Calculated properties

* zinc-blende GaAs [F-43m], O–Si defect pair (O(As)–Si(Ga)), Q = -1, S = 1/2, point group ~Cs: PBEsol on HSE06 geometries (remark: this charge is never the stable one; not a gapped ground state in this method) net spin on all the As atoms 0.41 electrons, net spin on all the Ga atoms 0.56 electrons, net spin on all the O atoms 0.02 electrons, net spin on all the Si atoms 0.00 electrons